{"compound": "(100)-oriented Fe3Ir surface", "space_group": "Pmmn, orthorhombic", "system": "d_slab = 4.0 Å", "method": "HSE06", "remark": "doubtful: the result may owe much to the strain of another method's geometry", "E_vac − EF [eV]": 5.1}
{"compound": "CoIr3", "system": "(100) thin film, thickness ~8 Å, Fe replacing the outermost Co atoms", "method": "HSE06", "remark": "doubtful", "E_vac − EF [eV]": 5.0}
{"compound": "AuInSn", "space_group": "F-43m, cubic", "system": "neutral In-on-Au antisite, 24 atoms per supercell", "method": "PBEsol", "remark": "doubtful", "N(E) within ~0.4 eV of EF [states/eV per atom]": 0.372}
{"compound": "Al10Cu4Ru", "space_group": "I4/mmm, tetragonal", "method": "optB88-vdW", "N(E) within ~0.4 eV of EF [states/eV per atom]": 0.369}